First-principles data

At the SevenNet-0 (machine-learned potential) level, the (10-10) facet of hexagonal NiRhP (P-62m, no. 189) (20.4 Å thick layer) shows a specific surface energy of 0.95 J/m^2. According to DFT (PBEsol), the (001) facet of tetragonal cadmium(II) selenide (P4$_{2}$/mnm, no. 136) (10.8 Å thick layer) has a specific surface energy of 0.35 J/m^2. At the r2SCAN meta-GGA level, YAuAgGa (Imm2) shows a N(E) within ~0.4 eV of E$_{F}$ of 0.341 states/eV per atom. According to optB88-vdW, the (001) facet of orthorhombic Co$_{3}$FeGe (Cmcm, no. 63) (4.0 Å thick layer) has a magnetization M of 1.39 μB per atom. At the HSE06 hybrid DFT level, monoclinic AlAgSiTe$_{2}$Se$_{2}$ (C2, no. 5) shows a bulk modulus of 31 GPa. At the r²SCAN+rVV10 level, VNbW2O10 (P4mm) shows a theoretical max. energy gap near E$_{F}$ of 1.935 eV and a theoretical energy separation between the highest filled and lowest empty states of 0.000 eV. At the DFT-LDA level, a Pb dopant on a Mg site in trigonal AlAu$_{2}$Y$_{3}$Mg$_{3}$ (P31m, no. 157) (1/9 substitution) shows a N(E) within ~0.4 eV of E$_{F}$ of 0.553 states/eV per atom. According to HSE03, neutral Mg on the Rh site in tetragonal PdRh$_{2}$MgB (P4/mmm, no. 123) (30-atom host supercell) has a N(E) within ~0.4 eV of E$_{F}$ of 0.464 states/eV per atom. At the rev-vdW-DF2+SOC level, trigonal NiCoMo (P3m1, no. 156) shows a magnetization M of 0.26 μB per atom. According to r2SCAN meta-GGA, a neutral Cu vacancy (next to 3 Co and 9 Cu) in CoNiCu2 (P3m1) (36-atom cell, from the pure elements) has a ΔE$_{f}$ of 1.21 eV. According to r2SCAN meta-GGA, Sc8TeSe7 (C2/m) has a N(E) within ~0.4 eV of E$_{F}$ of 0.552 states/eV per atom and a ΔE$_{mix}$ vs. P63/mmc ScTe and P63/mmc ScSe of 24.56 meV/atom. According to HSE06 hybrid DFT, neutral Mg on the Bi site in cubic Bi$_{2}$Mg$_{6}$N (Fm-3m, no. 225) (36-atom host supercell) has a N(E) within ~0.4 eV of E$_{F}$ of 0.146 states/eV per atom.